Relaxed structures from a DFT study of Mg on Ga's site at the P core of the 30° Shockley partial in GaP (F-43m)

They can include metastable forms and reference structures, such as a clean host or a free molecule. Learned potentials proposed many of the starting structures, and made any amorphous part.

The defect in the dipole's cell (Ga287MgP288, charge +1), relaxed in r2SCAN:
576
Lattice="20.6184 -18.908 0.9328 19.5518 18.908 -0.8187 0 0 15.4207" pbc="T T T"
P 12.015 9.04 -0.347
Ga 27.62 9.829 -0.273
P 16.526 5.885 -0.183
Ga 25.43 6.683 -0.183
P 18.735 9.029 -0.161
P 25.408 9.033 -0.195
Ga 14.257 9.819 -0.234
P 14.283 12.192 -0.212
P 21.066 2.74 -0.063
Ga 23.273 3.533 -0.078
P 23.219 5.888 -0.139
Ga 18.754 6.667 -0.145
Ga 20.961 9.812 -0.15
P 20.965 12.172 -0.12
Ga 16.527 12.967 -0.137
Ga 23.186 12.958 -0.141
P 16.586 15.333 -0.061
P 23.207 15.316 -0.069
Ga 18.831 16.133 -0.028
Ga 14.594 0.36 0.066
Ga 21.183 0.383 0.05
P 12.475 -0.513 0.184
Ga 12.515 -2.825 0.314
Ga 25.816 -2.761 0.253
P 28.166 -6.679 0.395
P 30.427 -3.47 0.419
Ga 10.316 -6.052 0.462
Ga 30.406 -5.864 0.491
P 10.351 -3.747 0.487
P 8.07 -6.743 0.576
Ga 5.861 -2.79 0.697
Ga 32.695 -2.71 0.811
P 5.866 -0.417 0.861
Ga 3.733 0.424 0.942
P 39.619 -0.405 1.042
Ga 37.419 0.402 1.091
P 32.846 -0.35 1.183
P 4.053 2.771 1.152
Ga 6.333 3.533 1.212
P 6.384 5.899 1.316
Ga 33.163 3.625 1.436
P 33.204 5.965 1.474
Ga 8.639 6.66 1.492
P 10.975 2.669 1.587
P 30.953 2.897 1.622
P 13.156 5.876 1.646
Ga 28.746 6.751 1.63
P 28.742 9.086 1.64
Ga 10.894 9.845 1.556
P 9.183 -0.624 1.702
Ga 13.199 3.506 1.707
P 26.554 5.911 1.737
Ga 15.391 6.664 1.728
P 15.382 9.032 1.706
Ga 24.294 9.814 1.743
P 17.718 2.741 1.832
Ga 26.594 3.556 1.808
P 19.881 5.886 1.792
Ga 22.1 6.671 1.789
P 22.076 9.028 1.775
Ga 17.617 9.814 1.763
P 17.634 12.178 1.793
P 24.29 12.166 1.77
Ga 19.865 12.966 1.817
P 28.883 -0.395 1.934
P 24.397 2.748 1.855
Ga 19.937 3.527 1.852
P 19.913 15.328 1.893
Ga 22.141 16.128 1.884
P 15.674 -0.404 2.035
P 22.317 -0.407 1.989
Ga 11.306 0.334 1.989
Ga 17.874 0.387 1.998
Ga 24.513 0.392 1.974
P 18.009 -16.141 2.106
Ga 20.239 -15.342 2.078
P 20.235 -3.546 2.11
Ga 15.784 -2.76 2.138
Ga 22.454 -2.764 2.119
P 20.299 -12.983 2.157
Ga 15.872 -12.172 2.217
Ga 22.534 -12.2 2.17
P 15.873 -9.822 2.242
P 22.552 -9.838 2.2
Ga 24.789 -9.06 2.245
Ga 18.095 -9.04 2.201
P 18.071 -6.685 2.186
P 24.778 -6.695 2.223
Ga 20.293 -5.903 2.173
P 13.592 -3.594 2.245
P 26.97 -3.543 2.213
Ga 30.933 0.637 2.234
Ga 13.625 -5.936 2.276
Ga 27.011 -5.909 2.295
Ga 9.189 -2.905 2.345
Ga 29.195 -2.724 2.262
P 29.277 -9.865 2.391
Ga 11.42 -9.066 2.377
P 11.409 -6.726 2.408
P 31.534 -6.677 2.448
Ga 6.954 -5.965 2.518
Ga 33.785 -5.921 2.639
P 6.967 -3.62 2.573
P 33.84 -3.552 2.715
Ga 7.194 0.373 2.665
Ga 36.106 -2.78 2.809
P 2.708 -0.411 2.869
Ga 0.521 0.405 2.906
P 36.33 -0.417 3.004
Ga 34.147 0.377 3.078
P 7.49 2.701 3.132
P 34.252 2.762 3.308
Ga 9.781 3.425 3.444
P 9.771 5.823 3.444
Ga 32.099 6.737 3.423
P 29.861 6.028 3.546
Ga 12.01 6.646 3.548
P 12.014 9.031 3.507
Ga 29.879 3.712 3.559
Ga 14.256 9.813 3.622
Ga 27.629 9.844 3.586
P 14.28 12.185 3.643
P 14.346 2.732 3.685
P 27.728 2.764 3.716
Ga 16.58 3.52 3.74
P 16.524 5.883 3.674
P 23.226 5.893 3.717
Ga 18.754 6.668 3.711
Ga 25.437 6.692 3.669
P 18.737 9.031 3.694
P 25.415 9.044 3.661
Ga 20.964 9.817 3.705
P 20.976 12.18 3.735
Ga 16.522 12.962 3.722
Ga 23.202 12.97 3.714
P 21.074 2.744 3.791
Ga 23.28 3.537 3.775
P 16.578 15.326 3.803
P 23.25 15.333 3.784
Ga 18.818 16.126 3.834
P 19.021 -0.404 3.92
P 25.614 -0.405 3.928
Ga 14.479 0.379 3.923
Ga 21.218 0.388 3.912
Ga 27.8 0.387 3.873
P 21.33 -16.138 4
Ga 23.574 -15.342 4.017
Ga 19.122 -2.76 4.032
P 12.237 -0.427 4.039
Ga 16.912 -15.338 4.05
P 16.968 -12.979 4.124
P 23.642 -12.981 4.102
Ga 19.193 -12.191 4.093
P 19.205 -9.831 4.124
Ga 21.433 -9.049 4.124
P 21.415 -6.689 4.108
Ga 16.962 -5.905 4.118
Ga 23.644 -5.912 4.135
P 16.913 -3.551 4.06
P 23.59 -3.552 4.067
Ga 12.449 -2.777 4.142
Ga 25.812 -2.758 4.105
Ga 25.887 -12.206 4.165
P 25.916 -9.836 4.186
Ga 14.769 -9.052 4.187
P 14.752 -6.708 4.184
P 28.171 -6.67 4.245
P 30.441 -3.45 4.248
P 12.551 -9.837 4.27
Ga 28.16 -9.053 4.291
Ga 10.267 -5.903 4.327
Ga 30.41 -5.847 4.335
P 8.063 -6.717 4.435
P 10.231 -3.523 4.352
Ga 5.933 -2.796 4.546
Ga 32.732 -2.745 4.643
P 6.159 -0.428 4.658
Ga 31.016 0.632 4.733
Ga 3.922 0.395 4.76
P 39.581 -0.412 4.922
P 33.066 -0.413 5.021
Ga 37.398 0.404 4.968
P 4.085 2.758 4.997
Ga 6.35 3.525 5.055
P 6.393 5.894 5.158
Ga 33.196 3.631 5.255
P 33.217 5.969 5.326
Ga 8.647 6.649 5.335
P 31.002 2.878 5.426
Ga 10.893 9.846 5.406
P 10.94 2.666 5.481
P 13.148 5.867 5.508
Ga 28.749 6.753 5.491
P 28.745 9.089 5.502
Ga 13.191 3.493 5.581
Ga 26.6 3.558 5.623
P 19.884 5.888 5.646
P 26.557 5.914 5.59
Ga 15.388 6.659 5.586
Ga 22.103 6.674 5.641
P 15.38 9.028 5.562
P 22.077 9.03 5.63
Ga 17.617 9.812 5.619
Ga 24.295 9.814 5.598
P 17.636 12.177 5.648
P 24.289 12.167 5.631
P 17.729 2.745 5.687
P 24.404 2.75 5.71
Ga 19.946 3.53 5.705
Ga 19.869 12.967 5.67
P 19.92 15.33 5.744
Ga 22.151 16.135 5.728
P 15.686 -0.408 5.824
P 29.086 -0.338 5.772
Ga 17.885 0.389 5.814
Ga 24.527 0.395 5.844
Ga 20.233 -15.337 5.936
P 22.33 -0.404 5.862
P 18.004 -16.138 5.96
P 20.297 -12.978 6.014
Ga 22.53 -12.189 6.027
P 18.077 -6.685 6.048
Ga 20.299 -5.903 6.032
P 13.586 -3.572 6.048
P 20.244 -3.545 5.973
Ga 15.788 -2.764 5.973
Ga 22.462 -2.762 5.978
Ga 11.182 0.356 6.024
Ga 15.884 -12.172 6.068
P 15.881 -9.825 6.104
P 22.554 -9.828 6.055
Ga 18.101 -9.039 6.059
Ga 24.791 -9.049 6.1
P 24.788 -6.682 6.076
Ga 13.627 -5.924 6.106
Ga 27.023 -5.89 6.142
P 26.998 -3.519 6.058
Ga 29.229 -2.687 6.092
P 29.28 -9.872 6.238
Ga 11.424 -9.067 6.197
P 11.415 -6.727 6.202
P 31.532 -6.675 6.296
Ga 6.954 -5.969 6.389
Ga 9.164 -2.888 6.393
Ga 33.785 -5.933 6.498
P 6.952 -3.625 6.467
P 33.84 -3.564 6.576
Ga 36.102 -2.779 6.673
P 2.751 -0.402 6.663
Ga 0.55 0.405 6.726
Ga 7.081 0.405 6.697
P 36.311 -0.413 6.894
Ga 34.143 0.438 6.932
P 7.462 2.736 7.007
P 9.159 -0.595 7.064
P 34.261 2.793 7.157
Ga 9.766 3.456 7.333
P 9.764 5.845 7.302
Ga 32.101 6.753 7.266
Ga 29.882 3.639 7.35
P 29.882 5.977 7.39
Ga 12.008 6.656 7.407
P 12.014 9.04 7.359
Ga 27.624 9.833 7.445
P 14.375 2.738 7.542
P 16.532 5.894 7.53
Ga 25.434 6.686 7.521
P 25.412 9.037 7.517
Ga 14.258 9.814 7.479
P 14.284 12.186 7.501
P 21.073 2.744 7.648
P 27.72 2.787 7.563
Ga 16.596 3.535 7.594
Ga 23.28 3.537 7.626
P 23.223 5.893 7.572
Ga 18.76 6.674 7.566
P 18.738 9.034 7.551
Ga 20.964 9.817 7.561
P 20.969 12.177 7.592
Ga 16.527 12.965 7.578
Ga 23.191 12.963 7.571
P 23.214 15.321 7.642
Ga 27.896 0.441 7.659
P 16.587 15.331 7.66
Ga 18.834 16.131 7.69
P 21.338 -16.138 7.848
P 12.481 -0.445 7.814
P 18.992 -0.399 7.772
P 25.701 -0.394 7.771
Ga 14.636 0.391 7.753
Ga 21.199 0.387 7.766
Ga 16.931 -15.33 7.909
Ga 23.583 -15.344 7.861
P 23.644 -12.983 7.947
P 16.899 -3.544 7.914
P 23.61 -3.541 7.923
Ga 19.112 -2.756 7.885
P 16.975 -12.974 7.982
Ga 19.2 -12.186 7.951
Ga 25.891 -12.213 8.012
P 19.212 -9.828 7.982
P 25.917 -9.84 8.036
Ga 14.761 -9.043 8.036
Ga 21.44 -9.044 7.982
P 14.736 -6.694 8.031
P 21.426 -6.684 7.966
Ga 16.953 -5.9 7.972
Ga 23.656 -5.904 7.99
Ga 12.505 -2.807 7.991
Ga 25.839 -2.754 7.952
P 12.533 -9.81 8.126
Ga 28.157 -9.053 8.136
P 28.167 -6.671 8.094
P 30.424 -3.463 8.1
Ga 10.322 -6.049 8.172
Ga 30.407 -5.862 8.189
P 10.353 -3.738 8.187
P 8.075 -6.737 8.292
Ga 5.87 -2.787 8.41
Ga 32.697 -2.78 8.488
P 5.912 -0.411 8.553
Ga 3.763 0.423 8.645
P 32.962 -0.405 8.81
P 39.626 -0.407 8.775
Ga 37.429 0.404 8.824
P 4.059 2.773 8.86
Ga 6.334 3.54 8.927
P 6.385 5.906 9.021
Ga 33.222 3.646 9.106
Ga 30.982 0.644 9.221
P 33.214 5.978 9.173
Ga 8.635 6.68 9.185
P 9.233 -0.593 9.328
P 10.985 2.698 9.313
P 30.994 2.924 9.304
Ga 28.761 6.731 9.334
Ga 10.894 9.849 9.262
Ga 13.213 3.524 9.431
P 13.162 5.891 9.358
P 26.559 5.915 9.444
Ga 15.398 6.673 9.443
P 15.385 9.039 9.42
P 28.751 9.073 9.354
P 17.727 2.748 9.547
Ga 26.593 3.564 9.485
P 19.884 5.891 9.502
Ga 22.103 6.677 9.497
P 22.08 9.034 9.485
Ga 17.62 9.818 9.475
Ga 24.299 9.82 9.452
P 17.637 12.182 9.506
P 24.298 12.174 9.48
Ga 19.869 12.968 9.529
P 24.404 2.75 9.561
Ga 19.944 3.533 9.561
P 19.919 15.33 9.608
Ga 22.149 16.131 9.597
P 15.687 -0.401 9.721
P 22.345 -0.401 9.701
P 28.995 -0.385 9.691
Ga 11.349 0.366 9.678
Ga 17.881 0.392 9.691
Ga 24.553 0.395 9.676
P 18.014 -16.138 9.819
Ga 20.245 -15.34 9.792
P 20.245 -3.541 9.822
Ga 15.785 -2.758 9.84
Ga 22.465 -2.759 9.828
P 20.302 -12.98 9.87
Ga 15.886 -12.165 9.921
Ga 22.537 -12.196 9.882
P 22.557 -9.832 9.911
Ga 18.1 -9.036 9.911
P 18.076 -6.681 9.898
P 24.788 -6.686 9.933
Ga 20.299 -5.899 9.884
P 13.587 -3.577 9.927
P 26.994 -3.53 9.921
P 15.878 -9.818 9.953
Ga 24.794 -9.054 9.955
Ga 13.624 -5.924 9.969
Ga 27.024 -5.904 10.002
Ga 9.204 -2.874 10.043
Ga 29.237 -2.753 9.978
P 29.274 -9.851 10.087
Ga 11.422 -9.058 10.087
P 11.408 -6.714 10.123
P 31.53 -6.673 10.152
Ga 6.962 -5.952 10.231
P 6.983 -3.603 10.283
Ga 33.782 -5.927 10.351
P 33.828 -3.552 10.427
Ga 7.233 0.399 10.355
Ga 36.093 -2.78 10.522
P 2.73 -0.408 10.577
Ga 0.536 0.405 10.624
P 36.265 -0.407 10.722
Ga 34.095 0.456 10.779
P 7.506 2.725 10.836
P 34.251 2.805 11.019
P 9.764 5.882 11.13
Ga 32.109 6.732 11.129
Ga 9.788 3.505 11.155
P 12.017 9.048 11.215
Ga 29.848 3.654 11.26
P 29.88 5.982 11.253
Ga 12.013 6.666 11.26
Ga 14.258 9.825 11.335
Ga 27.633 9.847 11.293
P 14.353 2.741 11.398
P 27.698 2.786 11.429
P 16.529 5.891 11.386
P 23.226 5.896 11.424
Ga 18.757 6.673 11.421
Ga 25.436 6.695 11.376
P 18.741 9.035 11.405
P 25.418 9.047 11.37
Ga 20.967 9.82 11.416
P 14.278 12.198 11.359
P 20.981 12.182 11.446
Ga 16.522 12.969 11.433
Ga 23.206 12.973 11.424
P 21.073 2.745 11.5
Ga 16.579 3.528 11.452
Ga 23.278 3.54 11.48
P 16.571 15.336 11.515
P 23.259 15.336 11.494
Ga 18.815 16.13 11.543
P 19.009 -0.401 11.624
P 25.662 -0.405 11.636
Ga 14.493 0.38 11.604
Ga 21.21 0.389 11.61
Ga 27.837 0.446 11.591
P 21.334 -16.138 11.714
Ga 23.578 -15.343 11.729
Ga 19.116 -2.757 11.738
P 12.302 -0.417 11.663
Ga 16.933 -15.327 11.763
P 16.969 -12.971 11.837
P 23.644 -12.982 11.812
Ga 19.198 -12.186 11.805
P 19.207 -9.827 11.836
Ga 21.437 -9.045 11.835
P 21.42 -6.685 11.82
Ga 16.957 -5.901 11.826
Ga 23.651 -5.908 11.846
P 16.906 -3.547 11.768
P 23.602 -3.545 11.778
Ga 25.831 -2.765 11.817
Ga 12.46 -2.743 11.829
Ga 25.89 -12.208 11.876
P 25.916 -9.838 11.896
Ga 14.766 -9.045 11.893
P 14.743 -6.698 11.886
P 12.549 -9.84 11.978
Ga 28.159 -9.058 12
P 28.166 -6.676 11.958
Ga 10.265 -5.867 12.04
P 30.424 -3.477 11.977
P 8.069 -6.711 12.145
Ga 30.408 -5.876 12.054
P 10.229 -3.477 12.071
Ga 5.944 -2.787 12.258
Ga 32.696 -2.772 12.355
P 6.192 -0.421 12.361
Ga 3.948 0.394 12.466
P 39.556 -0.407 12.627
P 32.938 -0.396 12.681
Ga 37.36 0.409 12.684
P 4.09 2.758 12.706
Ga 6.355 3.521 12.77
P 6.398 5.893 12.868
Ga 33.212 3.643 12.988
P 33.209 5.976 13.044
Ga 8.648 6.659 13.047
P 10.907 2.772 13.118
Ga 10.895 9.846 13.122
Ga 30.96 0.645 13.165
P 30.983 2.927 13.185
P 13.158 5.889 13.214
Ga 28.753 6.738 13.199
P 28.747 9.077 13.203
Ga 13.154 3.516 13.272
P 26.552 5.918 13.299
Ga 15.392 6.673 13.296
P 15.385 9.039 13.272
P 22.075 9.027 13.34
Ga 17.62 9.818 13.328
Ga 24.292 9.81 13.308
P 24.286 12.161 13.341
P 17.723 2.743 13.397
P 24.39 2.748 13.416
Ga 19.94 3.528 13.415
Ga 26.577 3.569 13.361
P 19.882 5.886 13.356
Ga 22.1 6.671 13.352
P 17.638 12.182 13.356
Ga 19.871 12.969 13.378
P 19.922 15.332 13.45
Ga 22.153 16.136 13.435
P 15.665 -0.405 13.538
Ga 17.864 0.385 13.526
Ga 24.51 0.393 13.539
Ga 20.233 -15.339 13.649
P 22.315 -0.407 13.557
P 28.969 -0.393 13.562
P 17.997 -16.137 13.679
P 20.295 -12.98 13.725
Ga 22.53 -12.192 13.738
Ga 20.293 -5.902 13.741
P 20.236 -3.544 13.681
Ga 15.773 -2.758 13.682
Ga 22.455 -2.764 13.685
Mg 11.128 0.371 13.715
Ga 15.882 -12.167 13.783
P 15.874 -9.819 13.813
P 22.553 -9.831 13.766
Ga 24.791 -9.055 13.813
Ga 18.097 -9.037 13.769
P 18.07 -6.682 13.757
P 24.784 -6.688 13.79
Ga 13.621 -5.911 13.812
P 13.572 -3.563 13.755
P 26.986 -3.534 13.783
Ga 11.42 -9.064 13.905
P 11.409 -6.721 13.908
Ga 27.02 -5.907 13.863
Ga 29.229 -2.759 13.852
P 29.279 -9.865 13.951
P 31.53 -6.676 14.016
Ga 6.948 -5.972 14.096
Ga 9.145 -2.86 14.142
Ga 33.778 -5.914 14.213
P 6.945 -3.634 14.177
P 33.816 -3.537 14.3
Ga 36.084 -2.773 14.383
P 2.752 -0.4 14.361
Ga 0.55 0.404 14.421
Ga 7.06 0.382 14.444
P 36.23 -0.402 14.594
Ga 34.039 0.444 14.718
P 7.453 2.725 14.719
P 9.096 -0.607 14.893
P 34.237 2.798 14.895
Ga 9.76 3.466 14.999
P 9.758 5.855 15.022
Ga 32.092 6.75 14.995
P 29.868 5.985 15.11
Ga 12.006 6.655 15.114
P 14.348 2.718 15.237
Ga 29.847 3.65 15.156
P 27.689 2.782 15.281
Ga 16.57 3.521 15.299
Ga 27.797 0.436 15.446
P 18.974 -0.401 15.484
P 25.625 -0.405 15.476
P 21.339 -16.14 15.557
Ga 16.916 -15.332 15.626
Ga 23.584 -15.347 15.57
P 23.592 -3.55 15.632
P 16.888 -3.543 15.624
Ga 19.101 -2.757 15.595
P 16.965 -12.976 15.696
P 23.646 -12.985 15.658
Ga 19.193 -12.19 15.663
Ga 25.895 -12.219 15.724
P 19.205 -9.831 15.691
P 25.917 -9.846 15.75
Ga 14.754 -9.038 15.749
Ga 21.434 -9.049 15.692
P 14.728 -6.688 15.743
P 21.417 -6.689 15.675
Ga 16.946 -5.898 15.683
Ga 23.646 -5.911 15.702
P 12.529 -9.812 15.834
Ga 28.159 -9.062 15.856
